DFT results

* C on Si's site near the interface of SiO2 on 4H-SiC(1-100), 0.3 Å into the amorphous SiO2 from interface 1, at a site bonded to 1 C + 3 O: r2SCAN (remark: one site in one model; one charge is only metastable; the same calculation in HSE06 missed its lab check) +1/0 CTL referenced to the 4H-SiC VBM -0.80 eV